First-principles data

GFN1-xTB (tight binding) gives tetragonal Si5Sn in I-4m2, no. 119 a GH of 36.87 GPa, a VRH Young's modulus of 96.05 GPa, a C11 of 139.0 GPa, a C12 of 39.95 GPa, a C13 of 62.99 GPa and a C33 of 120.2 GPa. PET-MAD-S 1.6+D3(BJ) (machine-learned potential) predicts that monoclinic K2S3SeSnTh in Pm, no. 6 has a GH of 24.75 GPa, a VRH Young's modulus of 60.71 GPa, a max. Γ phonon freq. (computed cell) of 283.9 1/cm, a ΔH_mix relative to K2ThSnSe4 (P2/m) and K2ThSnS4 (P2/m) of 9.246 meV per atom, a Hill-averaged Poisson ratio of 0.226 and a polycrystalline longitudinal sound velocity of 3.973 km s⁻¹.